With EAM (force field), we obtain for ZrAuAg2 in I-4m2 (remark: doubtful: it relaxed to a cell whose proportions differ from the given one's by over 8%; without LO-TO splitting) an ω_max(Γ) of 187 cm⁻¹. Calculations on InSn in P4/mmm (at 4 GPa) with HSE06 (remark: without LO-TO splitting) yield an ω_max(Γ) of 101 cm⁻¹. Calculations on YScAl4 in F-43m with SOGGA (remark: without LO-TO splitting) yield an ω_max(Γ) of 440 cm⁻¹. With Stillinger-Weber (force field), we obtain for Cd7S2Se3Te2 in R3m (remark: without LO-TO splitting) an ω_max(Γ) of 352 cm⁻¹.